DFT results

compound, symmetry, case, functional, strain component in the direction normal to (0001) [%]
Hf₂Ti₃N₅, R3̄m, +1% isotropic strain within the (0001) plane, GGA-PBE, -0.753
Ta₂Nb₂WC₅, R3̄m, +1% isotropic strain within the (0001) plane, GGA-PBEsol, -0.813
Al₈P₇As, R3m, -0.75% isotropic strain within the (0001) plane, GGA-PBE, 0.388
zirconium ditelluride (ZrTe₂), P3̄m1, +1% isotropic strain within the (0001) plane, PBE+D3(BJ), -0.484
GaAl₃O₆, R3, -2.4% isotropic strain within the (0001) plane, GGA-PBE, 1.310
CdZnO₂, P3m1, -1.5% isotropic strain within the (0001) plane, GGA-PBEsol, 1.469
WSeTe, P6₃mc, -1.5% isotropic strain within the (0001) plane, PBE+D3(BJ), 0.625
Mo₂S₃Se, R3m, -3% isotropic strain within the (0001) plane, PBE+D3(BJ), 1.679
In₂GaAl₅N₈, P3m1, -0.8% isotropic strain within the (0001) plane, GGA-PBE, 0.423
PbSnS₃, R3m, +0.8% isotropic strain within the (0001) plane, rev-vdW-DF2, -1.489
SrAl₂Si₂, P3̄m1, -3% isotropic strain within the (0001) plane, GGA-PBE, 1.575
GeSi3, R3m, +1.5% biaxial strain in the (0001) plane, GGA-PBEsol, -0.618
WMoS₄, R3m, +2.4% isotropic strain within the (0001) plane, PBE+D3(BJ), -1.210
MoVTe₄, P6̄m2, -0.75% isotropic strain within the (0001) plane, rev-vdW-DF2, 0.625
InSbSe3, R3m, +0.75% biaxial strain in the (0001) plane, r2SCAN+D3(BJ), -0.783
NbW3Se8, P-6m2, +2% biaxial strain in the (0001) plane, r2SCAN+rVV10, -0.813
LaNdO₃, P3m1, +1.6% isotropic strain within the (0001) plane, DFT-LDA, -2.066
HfZr2Ti2N5, R3m, -1.5% biaxial strain in the (0001) plane, GGA-PBEsol, 1.183
sodium niobate (NaNbO₃), R3m, +1.6% isotropic strain within the (0001) plane, r²SCAN, -1.357
MoSTe, P-3m1, -1.5% biaxial strain in the (0001) plane, PBE+D3(BJ), 0.608
Al₅AsSb₄, R3m, -2% isotropic strain within the (0001) plane, GGA-PBEsol, 1.166
sodium bismuth sulfide (NaBiS₂), R3̄m, +0.8% isotropic strain within the (0001) plane, GGA-PBEsol, -0.697
Rb2PdC2, P-3m1, -1.5% biaxial strain in the (0001) plane, GGA-PBE, 0.141
Sn₂SSe₂Te, P3m1, -1% isotropic strain within the (0001) plane, PBE+D3(BJ), 1.081
NaCrSe₂, R3̄m, +2% isotropic strain within the (0001) plane, r²SCAN, -1.492
WSi3C4, P3m1, +2.25% biaxial strain in the (0001) plane, r²SCAN, -0.839
β-indium monoselenide, P6₃/mmc, +1.6% isotropic strain within the (0001) plane, PBE+D3(BJ), -1.117
Cd₄ZnO₅, R3̄m, +0.8% isotropic strain within the (0001) plane, GGA-PBEsol, -0.835
TiPdGe, P6̄2m, -1% isotropic strain within the (0001) plane, GGA-PBE, 1.306
InGaAsSb, P3m1, -3.6% isotropic strain within the (0001) plane, GGA-PBE, 1.909
Si₅Ge₃Sn₂, R3m, -0.75% isotropic strain within the (0001) plane, GGA-PBE, 0.346
WMo₂N₃, P6₃/mmc, -1.6% isotropic strain within the (0001) plane, GGA-PBEsol, 0.970